{"compound": "Zn occupying Ru sites at a symmetric tilt boundary in CsCl-type RuAl (Σ = 5, boundary plane (310), tilt axis [001])", "system": "1.18 solute atoms per nm²", "method": "RPBE", "remark": "not checked against measurements", "segregation energy at the most favorable site relative to the corresponding bulk RuAl site, negative if segregating [eV]": -0.59}